Task: estimate the r2SCAN result for an excess Be atom in non-crystalline Ti<sub>37</sub>Al<sub>27</sub>C<sub>36</sub> (initially placed in the largest voids and relaxed, averaged over sites) (remark: a learned potential made the glass).
Answer: magnetic moment on Be at its relaxed site 0 μ_B and relaxed NN distance around Be 1.87 angstrom

Task: estimate the ωB97X-D3(BJ) result for the product complex of the gas-phase ligand exchange MoOCl3 + Al(N(CH3)2)3 → MoO(N(CH3)2)Cl2 + Al(N(CH3)2)2Cl (doublet state).
Answer: entropy with respect to the infinitely separated reactants (298 K, 1 bar) -232.2 J/(mol K), d(Mo–N) of the additional bond between the reactants 2.15 angstrom, Mo-N Mayer bond order (extra bond between the reactants) 0.61, q<sub>Hirshfeld</sub> (first reactant fragment) -0.21 e and integrated spin density on the atoms of reactant 1 0.94

Task: estimate the optB88-vdW//rev-vdW-DF2 result for the reaction CH3OH* → CH3O* + H* on Mo(321) precovered with 1.2 C6H6 per nm² (1.67 nm² cell) (remark: the same calculation in rev-vdW-DF2 missed its lab check on clean surfaces' barriers; any barrier to entering the layer is left out).
Answer: E<sub>a</sub>,app (from the gas-phase reactant) -0.67 eV

Task: estimate the HSE06 ΔSCF on r2SCAN+rVV10 geometries result for a surface O atom (bonded to 3 Zr, and to Si of the adsorbate; 0.7 Å below the adsorbate-free surface's top heavy atom) beside intact adsorbed SiH2(NEt2)2 on clean m-ZrO<sub>2</sub>(-111) (0.75 nm⁻² coverage) (remark: its lab check passed, but had no case like this).
Answer: O 1s BE (vs. E<sub>vac</sub> of the adsorbate-free surface, one-point calibration to experiment) 535.81 eV and ΔBE(O 1s) vs. the substrate peak 0.64 eV